Within LAK on r²SCAN geometries, an O atom (bonded to 1 In and 2 Ga; 3.06 Å from the defect) at an O vacancy (charge +2; the missing O was bonded to 3 In and 1 Zn; nearest metals In at 2.2 Å, In at 2.3 Å, In at 2.6 Å, Zn at 2.7 Å and Ga at 3.1 Å) in a-InGaZnO4 obtained at a quenching rate of 3 K ps⁻¹ (remark: such values missed their lab check; a learned potential made the glass) is found to have a quadrupole coupling C_Q of ¹⁷O of 5.48 MHz.